ordered Ta0.5Nb0.5P (Imm2), ordered, space group Imm2, 17% unlike pairs / optB88-vdW (remark: doubtful: it includes the strain energy of another functional's geometry) / energy relative to the Imm2 order with 33% unlike pairs: 0.331 meV/atom